First-principles data

| Compound | Case | Theory | Remark | Activation energy from the adsorbed state [eV] |
|---|---|---|---|---|
| amorphous HfO2 with 6.7 OH per nm² | reaction O-[C4H12NSi]* + Hf(MeCp)2Me2 → O-Hf(MeCp)2Me* + [C4H12NSi]Me (Hf(MeCp)2Me2 = dimethylbis(methylcyclopentadienyl)hafnium) at a full inhibitor layer of bis(dimethylamino)dimethylsilane (bound by SiMe2(NMe2)2 + H* → SiC4H12N* + C2H7N; 1.7 per nm²), 1.19 nm² cell | r2SCAN+rVV10 | not checked against measurements; crowded by its periodic images; from a constrained structure, not a true saddle; one patch of a glass that a learned potential made; other bonds change too | 3.72 |